Computed values

Formula, System, Method, Result
gaseous SbMe3⁺, "doublet, cation of: trimethylantimony", ωB97X-D3(BJ), center-to-ligand Sb-C separation 2.101 angstrom; C–Sb–C valence angle 109 degrees
gaseous SbPhCl2, name: dichloro(phenyl)antimony, ωB97X-D3(BJ), center-to-ligand Sb-C separation 2.110 angstrom; center-to-ligand Sb-Cl separation 2.336 angstrom; θ_C-Sb-Cl 96 degrees; Cl–Sb–Cl valence angle 96 degrees
gaseous SbMe2⁺, "singlet, cation of: dimethylantimony", ωB97X-D3(BJ), center-to-ligand Sb-C separation 2.098 angstrom; C–Sb–C valence angle 96 degrees